Computed values

DFT-PBE run on ordered W0.5Mo0.5S2, free-standing 2D crystal, in-plane strain: +2.25%, biaxial finished: CBM depth below vacuum = 4.49 eV
r²SCAN+rVV10 run on SnSb2S2Te2, free-standing 2D crystal (remark: doubtful) finished: CBM depth below vacuum = 4.11 eV
PBE0@PBE run on BiSbTe3, free-standing 2D crystal (remark: doubtful) finished: CBM depth below vacuum = 3.83 eV
HSE06@PBE run on InGaTe2, sheet finished: CBM depth below vacuum = 3.91 eV
HSE06@PBE run on PtZrSSe3, free-standing 2D crystal, in-plane strain: +0.75%, biaxial (remark: doubtful) finished: CBM depth below vacuum = 4.62 eV
PW91 run on HfPt2SSe5, free-standing 2D crystal, uniaxial strain of +1% parallel to the shortest primitive vector (remark: doubtful) finished: CBM depth below vacuum = 4.78 eV
DFT-PBE run on GeS, sheet (remark: doubtful: it relaxed to a cell whose proportions differ from the given one's by over 8%) finished: CBM depth below vacuum = 3.35 eV
DFT-PBEsol run on PtZrTiS6 (platinum zirconium titanium sulfide), free-standing 2D crystal, cell parameters taken from HfZrTiS6 finished: CBM depth below vacuum = 5.40 eV
SCAN run on NbOBrI, free-standing 2D crystal, in-plane strain: +1.5%, biaxial finished: CBM depth below vacuum = 4.27 eV
HSE03 run on lead(II) oxide (PbO), free-standing 2D crystal finished: CBM depth below vacuum = 1.80 eV
DFT-PBEsol run on GeSiO3, free-standing 2D crystal, cell parameters taken from GeTiO3 finished: CBM depth below vacuum = 2.00 eV
DFT-r2SCAN run on ordered BiBr1.5I1.5, free-standing 2D crystal, uniaxial strain of +4.8% in the sheet plane, transverse to the shortest primitive vector, no Poisson relaxation (remark: doubtful) finished: CBM depth below vacuum = 4.18 eV
r²SCAN+SOC run on GeSnSSe3, free-standing 2D crystal (remark: doubtful) finished: CBM depth below vacuum = 5.71 eV
DFT-PBEsol run on ordered MoSe1.75S0.25, free-standing 2D crystal, in-plane strain: -1%, biaxial (remark: doubtful) finished: CBM depth below vacuum = 3.71 eV
DFT-PBEsol run on AlBP2, free-standing 2D crystal finished: CBM depth below vacuum = 3.67 eV
DFT (LDA) run on ZnBi2Te4 (zinc bismuth telluride), free-standing 2D crystal finished: CBM depth below vacuum = 4.63 eV
DFT-PBE run on HfO2, sheet, -1.2% biaxial strain in its plane finished: CBM depth below vacuum = 3.11 eV
DFT-PBE run on tin monoxide (SnO), free-standing 2D crystal, uniaxially strained in-plane by +1.5%, normal to a shortest lattice vector finished: CBM depth below vacuum = 2.34 eV
DFT-PBE run on PbCdBr4, sheet, +0.5% biaxial strain in its plane finished: CBM depth below vacuum = 3.90 eV
DFT-PBEsol run on WMoSeS2Te, free-standing 2D crystal, uniaxial strain of +1.6% parallel to the shortest primitive vector (remark: doubtful) finished: CBM depth below vacuum = 4.51 eV
HSEsol run on germanium carbide (GeC), free-standing 2D crystal, uniaxial strain of +1.6% parallel to the shortest primitive vector finished: CBM depth below vacuum = 2.56 eV
DFT-PBE run on ordered W0.5Mo0.5Te2, free-standing 2D crystal finished: CBM depth below vacuum = 3.72 eV
DFT-PBE run on ordered Cd0.5Mg0.5Br2, free-standing 2D crystal finished: CBM depth below vacuum = 3.85 eV
PW91 run on GeSSe, sheet, +2.4% uniaxial strain in its plane, at right angles to a shortest lattice vector, other dimensions held (remark: doubtful) finished: CBM depth below vacuum = 5.73 eV